DFT results

When CaGe (space group Cmcm) is calculated with r2SCAN, from the Fermi surface, the mean free-carrier plasma frequency ωpl is 2.98 eV. When NaBeAs (space group No. 194) is calculated with r2SCAN+rVV10, the net magnetic moment μ is 0.00 μ_B/atom. We ran r2SCAN meta-GGA on Bi6WO12 (space group No. 148) and found that its V/N is 15.5 Å³/atom. We ran phonons alone in r2SCAN, at 300 K on BaAuIn3 (space group No. 107) and found that its electron MFP at 300 K from r²SCAN is 9.7 nm. When TlAs (space group No. 166) is calculated with anisotropic Eliashberg theory in PBEsol, the anisotropic Eliashberg Tc is 3.5 K. When SrPt3AlSi (space group No. 187) is calculated with DFT (PBEsol), the resistivity of a square wire of width 8 nm at 300 K is 12.1 μΩ cm. We ran r2SCAN meta-GGA on Lu2HgO2Cl4 (space group P-3m1) and found that its formation energy from the elements is -2.50 eV per atom. We ran r2SCAN+rVV10 on Na3PaTe4 (space group No. 217) and found that its V/N is 30.2 Å³/atom. We ran r2SCAN+rVV10 on Ca2Ga2I (space group No. 194) and found that its spin polarization of the current (negative for minority spin) is 0.0 %, its Fermi velocity (RMS average) is 4.44 10⁵ m/s, its minimum plasma energy ħω_p over all directions is 0.63 eV, its ρλ product is 49.4 10⁻¹⁶ Ω m², its ρλ along the best axis is 33.9 10⁻¹⁶ Ω m² and its ρ × λ (worst-case axis) is 544.8 10⁻¹⁶ Ω m². When Li2IrAs (space group No. 216) is calculated with DFT (PBE), the net magnetic moment μ is 0.00 μ_B/atom. We ran HSE06 hybrid DFT on RbSrBi (space group No. 62) and found that its calculated E_gap is 1.29 eV. We ran PBEsol, Reuss's bound at 300 K on YCuAl (space group No. 189) and found that its PBEsol-calculated K_Reuss at 300 K is 86.3 GPa. We ran a fit to the RPA's screening (on r2SCAN's bands) on TaSbO4 (space group C2/c) and found that its inverse screening length μ is 1.34 Å⁻¹. We ran r2SCAN meta-GGA on Ba2SrNbO5(OH) (space group P1) and found that its theoretical density is 5.46 g/cm³, its ΔE vs. competing phases is 27 meV/atom and its E_coh is 5.74 eV per atom. When Hf2CoCuSn2 (space group No. 115) is calculated with r2SCAN meta-GGA, the formation energy from the elements is -0.45 eV per atom. When Mg2PtZn (space group Fm-3m) is calculated with r2SCAN+rVV10, the V/N is 15.9 Å³/atom.